{"compound": "La₂Nb₂₅C₂₇", "space_group": "No. 166", "system": "two solute atoms far from each other", "method": "HSE06", "density of states N(E) averaged over approximately E_F ± 0.4 eV [states/eV per atom]": 0.287}